DFT results

DD-PBE0 on HSE06 geometries gives Si_i in Si (charge -1, spin 1/2, about C2v symmetry, nucleus: Si with 4 Si at 2.34 to 2.35 Å, 3.98 Å from the atom with the most spin, mean of 4 alike) (remark: probably depends on the cell's size; sensitive to the k-mesh) a net spin on the atom (in its Voronoi cell) of 0.009 electrons.

PBEsol on HSE06 geometries predicts that the N_C-v_C associate in zinc-blende SiC (3C polytype, charge 0, spin 1/2, about Cs symmetry, nucleus: Si with 4 C at 1.88 to 1.89 Å, 3.06 Å from the atom with the most spin, mean of 2 alike) has a net spin on the atom (in its Voronoi cell) of 0.013 electrons.

HSE06 hybrid DFT predicts that Ti on Si's site next to a vacancy of N in β-Si3N4 (P63/m) (charge -2, spin 1/2, on the N site with 3 Si at a mean 1.74 Å, about Cs symmetry, nucleus: Si with 4 N at 1.67 to 1.75 Å, 3.02 Å from the atom with the most spin) has a net spin on the atom (in its Voronoi cell) of 0.025 electrons, a net s spin on the atom (in its PAW sphere) of 0.001 electrons, a net p spin on the atom (in its PAW sphere) of 0.003 electrons and a net d spin on the atom (in its PAW sphere) of 0.004 electrons.

DD-PBE0 on HSE06 geometries gives H_i in alpha-quartz SiO2 (P3221, trigonal) (charge 0, spin 1/2, about C2 symmetry, nucleus: Si with 4 O at 1.61 Å, 2.81 Å from the atom with the most spin, mean of 2 alike) (remark: this charge is never the stable one) a net spin on the atom (in its Voronoi cell) of -0.001 electrons.